Calculated properties

Calculations on the (100) SrPbHf2O6 surface (No. 121) (film 5.7 angstroms in thickness) with WC yield an electron affinity of 1.06 eV.
With HSEsol, we obtain for the (111) surface of Cs2SnCl6 (Fm-3m) (5.8 Å film) an electron affinity of 3.50 eV.
Calculations on the (10-10) 4H-silicon carbide surface (slab thickness 10.7 Å, H-passivated) with LAK yield an electron affinity of 1.87 eV.
With r2SCAN, we obtain for an isolated sheet of PtS2 (platinum(IV) sulfide) (No. 164) (thickness of 3 layers) an electron affinity of 4.91 eV.